According to HSE06, interstitial H next to interstitial H in h-BN (space group P63/mmc) (at the measured lattice, charge +1, spin 1/2, about Cs symmetry, nucleus: B with 3 N at 1.43 to 1.46 Å, 2.95 Å from the atom with the most spin, mean of 2 alike) (remark: this charge is never the stable one; in a test radical the isotropic part was over 25% off the all-electron value) has an a$_{iso}$(¹¹B) of -4.19 MHz and a dipolar hyperfine coupling T of ¹¹B (A∥ = a$_{iso}$ + 2T) of -0.90 MHz.
At the r²SCAN on HSE06 geometries level, the Mg-B pair (MgSi–BSi) in quartz (silicon(IV) oxide) (space group P3$_2$21) (charge 0, spin 1/2, about C1 symmetry, nucleus: B with 3 O at 1.35 to 1.38 Å, part of the defect, 3.04 Å from the atom with the most spin) (remark: in a test radical the isotropic part was over 25% off the all-electron value) shows an a$_{iso}$(¹¹B) of -0.10 MHz and a dipolar hyperfine coupling T of ¹¹B (A∥ = a$_{iso}$ + 2T) of 0.69 MHz.
At the DD-PBE0 on HSE06 geometries level, the H-B pair (H$_{\mathrm{i}}$–B$_{\mathrm{C}}$) in 4H-carborundum (4H polytype, charge -1, spin 1/2, on the quasi-cubic site of C, about Cs symmetry, nucleus: B with 1 H at 1.31 Å and 4 Si at 1.93 to 1.99 Å, part of the defect, 1.31 Å from the atom with the most spin) (remark: this charge is never the stable one; rough, as it's sensitive to the k-mesh) shows an a$_{iso}$(¹¹B) of 22.9 MHz and a dipolar hyperfine coupling T of ¹¹B (A∥ = a$_{iso}$ + 2T) of 2.85 MHz.